formula; space group; system; method; remark; overall reaction energy, normalized per atom removed [eV]
ScF3 bulk; Pm-3m; etch reaction ScF3(s) + 3 CF3COOH(g) → Sc(CF3COO)3(g) + 3 HF(g); RPBE//r2SCAN+rVV10; only r2SCAN+rVV10 has a lab check's verdict; 2.70
CdF2(111) surface; -; reaction Cd* + 2 F* + SiBr4(g) → Cd vacancy + CdFBr(g) + SiFBr3(g) at a top Cd atom (originally bonded to 7 F), periodic surface cell, 1.50 nm² in area; ωB97M-V//r2SCAN+rVV10; r2SCAN+rVV10 missed its lab check on which materials etch; 3.05
HfF4(-111) surface; -; reaction Hf* + 4 F* + 3 Zn(C2H5)2(g) → Hf vacancy + HfF(C2H5)3(g) + 3 ZnF(C2H5)(g) at a top Hf atom (originally bonded to 6 F), periodic surface cell, 1.78 nm² in area; ωB97M-V//r2SCAN+rVV10; r2SCAN+rVV10 missed its lab check on which materials etch; 6.48
ZnF2(101) surface; -; reaction Zn* + 2 F* + Sn(acac)2(g) → Zn vacancy + ZnF(acac)(g) + SnF(acac)(g) at a top Zn atom (originally bonded to 5 F), periodic surface cell, 1.32 nm² in area; rev-vdW-DF2//r2SCAN+rVV10; r2SCAN+rVV10 missed its lab check on which materials etch; 2.35